Calculated properties

Compound; Case; Theory; Closest silicon–magnesium distance, charge state -3 [Å]; Si off-site displacement, q = -3 [Å]
sellaite (magnesium fluoride); point defect Si_F; DD-RSH-CAM; 2.41; 1.37